First-principles data

| compound | symmetry | theory | remark | result |
|---|---|---|---|---|
| PdCrSe3 | P3 | r2SCAN+rVV10 | the magnetic order is undecided | largest local moment 2.98 Bohr magnetons; J_s 0.35 T; magnitude of the spin polarization at the Fermi level 81 %; ferromagnetic stabilization energy relative to the lowest competing magnetic order 1.7 meV per magnetic atom |
| Be₂IrO₄ | I4̄2d | r²SCAN | - | largest local moment 1.28 Bohr magnetons; J_s 0.00 T; ferromagnetic stabilization energy relative to the lowest competing magnetic order -14 meV per magnetic atom |
| Y₄CoSi₂ | P6̄ | r²SCAN | - | largest local moment 1.41 Bohr magnetons; J_s 0.08 T; magnitude of the spin polarization at the Fermi level 41 %; ferromagnetic stabilization energy relative to the lowest competing magnetic order 14 meV per magnetic atom |
| Ba₂Fe₃IrAs₄ | C222 | r²SCAN | - | largest local moment 2.90 Bohr magnetons; J_s 0.11 T; magnitude of the spin polarization at the Fermi level 19 %; ferromagnetic stabilization energy relative to the lowest competing magnetic order -157 meV per magnetic atom |
| Y₂Cr₂S₅ | Pbca | r2SCAN+rVV10 | - | largest local moment 3.41 Bohr magnetons; J_s 0.00 T; ferromagnetic stabilization energy relative to the lowest competing magnetic order -32 meV per magnetic atom |
| BaNiC | I4/mmm | r²SCAN | the magnetic order is undecided | largest local moment 0.07 Bohr magnetons; J_s 0.02 T; magnitude of the spin polarization at the Fermi level 31 %; ferromagnetic stabilization energy relative to the lowest competing magnetic order 1 meV per magnetic atom |
| orthorhombic MnNiGe | Pnma | r²SCAN | - | largest local moment 3.53 Bohr magnetons; J_s 0.98 T; magnitude of the spin polarization at the Fermi level 3 %; ferromagnetic stabilization energy relative to the lowest competing magnetic order 6 meV per magnetic atom |
| NiCoSe₄ | P2₁/c | r²SCAN | - | largest local moment 1.18 Bohr magnetons; J_s 0.11 T; magnitude of the spin polarization at the Fermi level 100 %; ferromagnetic stabilization energy relative to the lowest competing magnetic order -46 meV per magnetic atom |
| TlFeTe₂ | C2/m | r2SCAN+rVV10 | - | largest local moment 3.23 Bohr magnetons; J_s 0.00 T; ferromagnetic stabilization energy relative to the lowest competing magnetic order -298.7 meV per magnetic atom |
| NiAl₂Cl₈ | C2/c | r2SCAN+U+rVV10 | the magnetic order is undecided | largest local moment 1.68 Bohr magnetons; J_s 0.00 T; ferromagnetic stabilization energy relative to the lowest competing magnetic order 0.0 meV per magnetic atom |
| Al2VO4 | Pmmn | r2SCAN+U | - | largest local moment 2.12 Bohr magnetons; J_s 0.00 T; ferromagnetic stabilization energy relative to the lowest competing magnetic order -301 meV per magnetic atom |
| Cu2GeO5 | C2/c | r²SCAN | - | largest local moment 0.93 Bohr magnetons; J_s 0.00 T; ferromagnetic stabilization energy relative to the lowest competing magnetic order -58 meV per magnetic atom |